Task: estimate the LAK on r2SCAN geometries result for an O atom (bonded to 1 In and 2 Ga; 2.60 Å from the defect) at interstitial H (charge -1; as H on metal; nearest metals In at 1.8 Å, Ga at 2.1 Å, Ga at 2.6 Å, Ga at 2.8 Å and Ga at 2.8 Å) in a-InGaZnO₄ (cooling rate 3 K/ps) (remark: such values missed their lab check; a learned potential made the glass; usually not the lowest form at this charge; includes a lasting rearrangement of the glass).
Answer: quadrupole coupling C_Q of ¹⁷O -3.73 MHz